Within PBEsol, V3WCN2 (Imm2) (-1.2% biaxial strain in the (010) plane) is found to have a volume per atom of 9.6 A^3/atom.
monoclinic Nb2 O6 Sc1 (No. 4) (+2% uniaxial strain along [100], other dimensions held) was studied in PBEsol, where its near-Fermi-level density of states (DOS, window half-width ≈ 0.4 eV) equals 0.406 states/eV per atom, its strain energy per atom equals 3.913 meV/atom and its axial stress under uniaxial loading (tensile positive) equals 5.813 GPa.
Within EAM (force field), orthorhombic Co1 Ta3 W2 (No. 65) is found to have a K$_0$ of 198 GPa.
Within r2SCAN+rVV10, orthorhombic Ba2 O22 Ti13 (No. 64) is found to have a heat of formation of -3.31 eV atom⁻¹.